DFT results

According to r2SCAN, cubic CaGeF6 (Fm-3m) has an energy relative to the R-3 phase of 6.76 meV per atom. According to HSE06, cubic KTaF6 (Fm-3m) (remark: doubtful: it includes the strain energy of another functional's geometry) has an energy relative to the R-3 phase of 0.01 meV per atom. At the HISS level, orthorhombic ZnTiO3 (Cmc21) (remark: doubtful: it includes the strain energy of another functional's geometry) shows an energy relative to the R-3 phase of 58.80 meV per atom. According to PET-OMAD-S (machine-learned potential), orthorhombic ZnGeO3 (Amm2) has an energy relative to the R-3 phase of 82.05 meV per atom. At the LDA (VWN) level, post-perovskite CaSnO3 (remark: doubtful: it includes the strain energy of another functional's geometry) shows an energy relative to the R-3 phase of 10.20 meV per atom.